| compound | case | theory | remark | result |
|---|---|---|---|---|
| near-interfacial V_O in an amorphous Al2O3/InGaZn4O7 bilayer, both layers amorphous | site in the amorphous InGaZn4O7 film, 5.0 Å off interface 2, bonds to 1 gallium, 3 indium and 1 zinc | HSE06 | one site in one model; the glass itself may hold the carrier; not converged with the cell's size; a lower structure may be missing; this method missed its lab check | (+2/0) charge transition level above the a-InGaZn4O7 VBM 2.38 eV; separation between the amorphous InGaZn4O7 conduction-band edge and the +2/0 trap level, EC − Et 0.09 eV; (+2/0) charge transition level above the a-Al2O3 VBM 2.63 eV; separation between the amorphous Al2O3 conduction-band edge and the +2/0 trap level, EC − Et 2.81 eV |
| nitrogen substituting for oxygen together with added hydrogen near the amorphous HfO2/amorphous InGaZn4O7 interface | distance from interface 1 into the amorphous InGaZn4O7: 0.5 Å | TASK | one site in one model; a metastable level in HSE06; the glass itself may hold the carrier; the passivant doesn't stay bonded at the defect; its depth differs with its charge; the same calculation in HSE06 missed its lab check | (+2/+1) charge transition level above the a-InGaZn4O7 VBM 0.94 eV; (+1/0) charge transition level above the a-InGaZn4O7 VBM 0.19 eV |